DFT results

[optB88-vdW] 1T-CrTe2, two-dimensional structure, 1 monolayer: magnetic moment = 0.8 μB/atom
[PBE+D3(BJ)] Sb2SSeTe (R3m, rhombohedral): calculated band gap = 0.4 eV